Relaxed structures from a DFT study of Nb on Zr's site in ZrN (Fm-3m)

They can include metastable forms and reference structures, such as a clean host or a free molecule. Learned potentials proposed many of the starting structures, and made any amorphous part.

A periodic cell (N64NbZr63), relaxed in PBEsol:
128
Lattice="0 9.1045 9.1045 9.1045 0 9.1045 9.1045 9.1045 0" pbc="T T T"
N 2.271 2.275 2.273
Zr 4.549 2.294 2.255
N 4.55 4.554 2.277
Zr 6.847 4.554 2.291
N 6.829 6.833 2.273
Zr 6.862 9.106 2.274
N 9.102 9.106 2.277
Zr 11.342 9.106 2.273
N 9.103 6.829 4.543
N 6.826 9.106 4.541
N 11.379 9.106 4.542
N 9.103 11.383 4.544
Zr 4.551 0.001 4.551
N 4.55 2.279 4.551
Zr 6.811 2.257 4.552
N 2.275 4.554 4.552
Zr 4.552 4.554 4.553
N 6.826 4.554 4.552
Zr 9.102 4.554 4.552
N 4.55 6.829 4.552
Zr 6.811 6.851 4.552
Zr 11.394 6.851 4.552
Zr 9.101 9.106 4.559
Zr 6.811 11.361 4.552
Zr 11.395 11.361 4.552
N 6.829 2.275 6.831
N 9.102 4.543 6.827
N 4.55 4.554 6.827
Zr 6.848 4.554 6.812
Zr 11.357 4.553 6.812
N 2.271 6.833 6.831
Zr 4.549 6.814 6.849
N 6.828 6.832 6.83
Zr 9.103 6.81 6.844
N 11.377 6.831 6.829
Zr 13.653 6.814 6.848
N 4.541 9.106 6.827
Zr 6.843 9.106 6.808
N 9.102 9.106 6.826
Zr 11.361 9.106 6.809
N 13.663 9.106 6.827
Zr 4.549 11.398 6.848
N 6.828 11.38 6.829
Zr 9.103 11.402 6.844
N 11.377 11.381 6.829
Zr 13.653 11.398 6.848
Zr 6.848 13.658 6.812
N 9.103 13.669 6.827
Zr 11.357 13.658 6.813
Zr 9.104 2.276 6.863
Zr 9.103 15.936 6.863
N 9.103 2.278 9.104
N 6.825 4.545 9.104
N 11.379 4.546 9.104
Zr 4.551 4.554 9.103
Zr 9.101 4.561 9.104
Zr 13.655 4.554 9.103
N 4.539 6.83 9.104
Zr 6.806 6.846 9.104
N 9.102 6.828 9.104
Zr 11.398 6.847 9.104
N 13.665 6.829 9.104
Zr 2.272 6.866 9.105
Zr 15.933 6.866 9.104
N 2.273 9.105 9.104
Zr 4.557 9.106 9.104
N 6.823 9.106 9.104
Zr 9.101 9.106 9.105
N 11.381 9.105 9.104
Zr 13.649 9.106 9.104
N 15.928 9.106 9.104
Nb 18.203 9.105 9.105
Zr 2.272 11.345 9.104
Zr 15.933 11.346 9.104
N 4.539 11.382 9.104
Zr 6.806 11.366 9.104
N 9.102 11.384 9.104
Zr 11.398 11.365 9.104
N 13.666 11.383 9.104
N 6.826 13.667 9.104
Zr 9.101 13.651 9.104
N 11.379 13.667 9.104
N 9.102 15.933 9.104
Zr 9.103 2.277 11.345
Zr 9.103 15.935 11.344
N 9.103 4.543 11.381
Zr 6.847 4.554 11.395
Zr 11.358 4.553 11.396
Zr 4.549 6.813 11.359
N 6.827 6.831 11.378
Zr 9.103 6.81 11.364
N 11.377 6.831 11.378
Zr 13.654 6.813 11.359
N 4.541 9.106 11.381
Zr 6.842 9.106 11.4
N 9.102 9.106 11.382
Zr 11.362 9.106 11.4
N 13.663 9.106 11.381
N 6.828 11.38 11.378
Zr 9.103 11.402 11.364
N 11.377 11.381 11.379
Zr 13.654 11.399 11.36
N 15.934 11.379 11.377
N 9.103 13.669 11.381
Zr 11.358 13.658 11.395
N 13.655 13.658 11.381
N 11.375 15.937 11.377
Zr 9.101 9.106 13.648
Zr 9.102 4.554 13.656
N 9.103 6.829 13.665
Zr 6.81 6.851 13.656
Zr 11.394 6.851 13.656
N 6.826 9.106 13.667
N 11.379 9.106 13.667
Zr 13.656 9.106 13.656
N 9.102 11.383 13.665
Zr 11.394 11.361 13.656
N 13.655 11.383 13.656
N 11.38 13.658 13.656
Zr 13.656 13.659 13.657
N 15.93 13.658 13.656
N 13.654 15.934 13.656
Zr 6.863 9.106 15.934
N 9.102 9.106 15.931
Zr 11.342 9.106 15.934
N 11.376 11.379 15.935
N 13.655 13.658 15.931
N 15.933 15.937 15.935
